Crystal	Symmetry	Case	Functional	Remark	Result
Si dangling bond (backed by two Si and one Ge) with N in place of the Si near the interface of HfO2/SiO2 on Si0.5Ge0.5(001) strained to Si	-	0.6 Å into the Si0.5Ge0.5 from interface 1, the upper (001) face of Si0.5Ge0.5 against SiO2	r2SCAN meta-GGA	one site in one model; not checked against measurements	passivation reaction energy (negative if exothermic) exchanging atoms with N2 molecules and Si (Fermi level at mid-gap of Si0.5Ge0.5) -0.07 eV
m-HfO2	-	W_Hf–Si_Hf complex, charge +1, spin 1/2, about C1 symmetry, nucleus: O with 1 W at 2.00 Å and 2 Hf at 2.07 to 2.15 Å, 2.0 Å from the atom with the most spin	r2SCAN on HSE06 geometries	in a test radical the isotropic part was over 25% off the all-electron value	isotropic hyperfine interaction with the oxygen-17 nucleus -2.79 MHz; ¹⁷O dipolar hyperfine coupling T (A∥ = a_iso + 2T) -5.18 MHz
Al–P bond cleavage in AlCl2(H2O)-PH2 (a cluster model of AlP) by H3PO4 in aqueous solution	-	3 further explicit waters, etchant at 1 mol/L, a path on which the metal first binds the new group	LC-ωPBE-D3(BJ)/SMD//B3LYP-D4	this method missed its lab check; no saddle was found, so a constrained structure stands in for it; in ωB97M-V/SMD it lies below a neighboring minimum, so is no barrier from that side; includes the metal's uptake of water; the metal may hold too few waters	fourth transition-state free energy with respect to infinitely separated reactants (aluminum–phosphorus bond cleavage, 25 °C) -95.3 kJ mol⁻¹
amorphous In-Zn mixed oxide with a molar In-to-Zn ratio of 1:3	-	O atom (neighbours Zn at 2.05 Å (which has 5 O), In at 2.13 Å (6 O), In at 2.14 Å (6 O), In at 2.28 Å (6 O); 2.55 Å from the defect) at an O vacancy holding one H (charge -1; as H on metal; the missing O was bonded to 1 In and 3 Zn; nearest metals Zn at 1.3 Å, In at 2.0 Å, Zn at 2.1 Å, Zn at 2.3 Å and Zn at 3.1 Å)	LAK ΔSCF on r2SCAN geometries	not checked against measurements; a learned potential made the glass; it may ionize in a larger cell; metals trap two of the electrons, and in HSE06 such forms are almost never as stable as charge +1; without the cell's charged background, about 0.2 eV higher per unit of positive charge	O 1s BE shift vs. mean O BE of the defect-free film -0.59 eV
amorphous In-Ga-Zn oxide (In:Ga:Zn = 2:1:3)	-	O atom (neighbours Ga at 1.87 Å (which has 4 O), Zn at 1.96 Å (4 O), In at 2.12 Å (5 O), Zn at 2.20 Å (5 O); 2.83 Å from the defect) at an O vacancy holding one H (charge +1; as H on metal; the missing O was bonded to 2 In and 1 Ga; nearest metals In at 2.1 Å, In at 2.3 Å, Ga at 2.7 Å, Zn at 3.0 Å and Ga at 3.2 Å)	LAK on r2SCAN geometries	such values missed their lab check; a learned potential made the glass; includes a lasting rearrangement of the glass	¹⁷O quadrupolar coupling constant C_Q -3.81 MHz; electric field gradient asymmetry parameter 0.84
reaction RuCp2* → Ru(cyclo[CCHCHCHCH])(Cp)* + H* on Ru(10-15) precovered with 1.8 (Cp) per nm²	-	1.69 nm² cell	rev-vdW-DF2	-	breaking C-H bond distance at the TS 1.49 angstrom; magnitude of the imaginary frequency at the transition state in the rigid-slab approximation 798 1/cm; net Bader charge of the adsorbate at the transition state -0.83 e; ZPE(TS) − ZPE(reactant state) -0.14 eV
gaseous Co(CO)(NO)(py)⁺	-	doublet, cation of: carbonyl(nitrosyl)(pyridine)cobalt	ωB97X-D3(BJ)	-	Hirshfeld atomic charge of Co 0.31 e; charge on the carbonyl ligand from Hirshfeld population analysis 0.18 e; Hirshfeld charge of the NO ligand 0.10 e; Hirshfeld charge of the py ligand 0.41 e; Hirshfeld spin population on the Co atom 1.88; Hirshfeld spin on the bound CO -0.01
wurtzite GaN	P63mc	Pt on Ga's site, charge +2, spin 1/2, about Cs symmetry, nucleus: Ga with 4 N at 1.93 to 2.02 Å, 3.27 Å from the atom with the most spin, mean of 2 alike	HSE06 hybrid DFT	-	⁶⁹Ga quadrupolar coupling constant C_Q 24.7 MHz; asymmetry parameter η 0.17; integrated spin magnetization in the atom's Voronoi volume 0.004 electrons; atomic s spin population ρ_s (PAW sphere) 0.001 electrons; p contribution to the site's PAW-sphere spin magnetisation 0.004 electrons; d-orbital spin population in the atom's PAW sphere 0.001 electrons
HfO2/SiO2 on (001) Si0.75Ge0.25 coherently strained to silicon	-	O atom (bonded to 2 Si at 1.63 to 1.64 Å with an angle of 143°; 4.3 Å from the defect's centre; 0.6 Å into the amorphous SiO2 from the Si0.75Ge0.25/SiO2 interface at the channel's upper face) at a Si vacancy with added H (charge 0; spin moment 1 μB; 2.7 Å into the Si0.75Ge0.25 from the Si0.75Ge0.25/SiO2 interface at the channel's upper face) in a stack	HSE06 ΔSCF	atoms' shifts narrowly missed their lab check; one small model of the interface; the alloy is an ordered stand-in; the mean of any spin-split line	O 1s BE shift vs. the mean BE inside defect-free a-SiO2 on the channel's top surface -0.67 eV
cubic Al	Fm-3m	one helium atom captured by a single vacancy, He next to 12 Al, including the vacancy's formation, He taken from He gas	PBEsol on rescaled r2SCAN geometries	not checked against measurements	energy of solution ΔE_sol (ZPE not included) 1.71 eV; dissolution energy with r2SCAN zero-point correction 1.78 eV
gas-phase addition reaction Ir[MeC(NMe)2](CO) + CH4 → IrH[MeC(NMe)2](CH3)(CO)	-	Me-amd: N,N'-dimethylacetamidinate	ωB97X-D3(BJ)	-	Hirshfeld charge of the iridium atom in the product 0.20 e
orthorhombic NiSi	Pnma	unsupported (010) film with a thickness of 0.67 nm, made, 4 atomic layers, with 3.5 Cl atoms/nm² adsorbed in an ordered layer on the top face, 300 K, current along [001]	r2SCAN meta-GGA	not checked against measurements	G_ball/W 2.95 G₀/nm; ballistic Landauer conductance per cross-sectional area G/A 0.342 ×10¹⁵ S/m²; area-normalized ballistic conductance relative to bulk 0.681; bulk-normalized conductivity (CRTA, same τ as bulk) 0.344; G_bal/G_bal,clean along the same crystal direction 0.700
a free-standing (101) film of 8 cation layers cut from polar orthorhombic (Pca21) ZrO2	-	polar axis c, at -1.5% biaxial strain, with 1 × (OH⁻ added on the positive face and H⁺ added on the negative face) per 36 Å² cell	r2SCAN+rVV10	not checked against measurements; the bare film is only metastable	ΔE per surface charge pair added by H2O uptake, vs. the bare slab (negative if favorable) -3.719 eV
HfZrO4	Pc	Al on Hf's site next to Ti on Hf's site, polar orthorhombic phase, Hf and Zr in alternate (001) planes, charge 0, spin 1/2, about C1 symmetry, nucleus: Hf with 7 O at 2.05 to 2.30 Å, 3.61 Å from the atom with the most spin	r2SCAN on HSE06 geometries	a lower, rearranged state exists	integrated spin magnetization in the atom's Voronoi volume 0.000 electrons
clean Ag(100) surface after uptake of 24.1 F atoms/nm²	-	1.33 nm² cell	RPBE//r2SCAN+rVV10	a rebuilt layer, which a real surface needn't reach; r2SCAN+rVV10 missed its lab check on level shifts	work function (WF) 5.07 eV; change in work function from the unmodified surface 1.02 eV
oxygen transfer to the surface (WOCl4* → WCl4* + O*) on tetragonal WSi2(112) with Si termination and an initial Si adatom density of 14.5 nm⁻²	-	1.24 nm² cell	rev-vdW-DF2	this method missed its lab check on clean surfaces' barriers; the barrier may be too high, as the path starts above the reactants' lowest state; the saddle has no imaginary mode on a rigid slab; the search may have missed a lower arrangement of the layer; further bonds break past the saddle	E_TS relative to the gas-phase reactant -1.37 eV